DFT results

[HISS] cubic In2O3, indium-site rhodium (RhIn), on the In site with 6 O neighbours at a mean 2.18 Å, net spin 2 μB at charge +2 and 1 μB at charge +1 (remark: the carrier changes its orbital on the way; the host also self-traps holes; from an extrapolated curve; such barriers missed their lab check, and real ones can be far lower): classical barrier for hole capture at charge state +1 (configuration-coordinate diagram) = 0.02 eV